{"formula": "clean m-HfO2(-111)", "case": "recoil ejection of Hf from the surface, 37.87 eV recoil of an Hf lying 0.91 Å below the topmost atom (6 Hf-O bonds to the surface) at 50° to the outward normal, random open azimuth, 1.31 nm² supercell, 0 K, one trajectory", "xc": "r²SCAN molecular dynamics", "gain in potential energy (at 12.81 fs) [eV]": 4.43, "gain in potential energy (at 25.45 fs) [eV]": 9.08, "gain in potential energy (at 39.56 fs) [eV]": 12.35, "gain in potential energy (at 55.5 fs) [eV]": 16.55, "gain in potential energy (at 73.73 fs) [eV]": 18.13, "gain in potential energy (at 91.53 fs) [eV]": 17.14}
{"formula": "Si(100)-2×1 fully covered by Br-Si-Si-Br dimers", "case": "one impact of a neutral 25 eV Xe atom, normal incidence, impact parameter 0.93 Å to Br (2.1 Å above the top) and 0.70 Å to Si (at the top), slab at 0 K, depths below the host's highest atom, negative above it", "xc": "r²SCAN molecular dynamics", "remark": "one trajectory, not a mean", "gain in potential energy (at 1.3 fs) [eV]": -0.02, "gain in potential energy (at 11.6 fs) [eV]": 0.01, "gain in potential energy (at 22.3 fs) [eV]": 0.43, "gain in potential energy (at 33.3 fs) [eV]": 2.94, "gain in potential energy (at 45.7 fs) [eV]": 8.94, "gain in potential energy (at 48.7 fs) [eV]": 9.26}